Calculated properties

When the (001) surface of TlNi2S2 (I4/mmm) (slab: large) is calculated with BEEF-vdW, on RPBE's structures, the BEEF-vdW-computed energy of adsorption for CO is -0.70 eV. When the (11-20) facet of Pt6AlSn5 (P-62m) (slab: large) is calculated with BEEF-vdW, on RPBE's structures, the BEEF-vdW-computed energy of adsorption for CO is -0.71 eV. We ran BEEF-vdW, on RPBE's structures on the (0 1 0) facet of Mo4GaAlB4 (P2/c) (slab: large) and found that its BEEF-vdW-computed energy of adsorption for CO is -0.89 eV.